Calculated properties

## rhombohedral ordered Sc0.5In0.5N (R-3m), under biaxial strain of +2.4% in the (0001) plane, other dimensions fixed
PET-OMAD-S (machine-learned potential) results
strain energy Es: 18.59 meV atom⁻¹
average of the two in-plane principal stresses (tension taken as positive): 10.17 GPa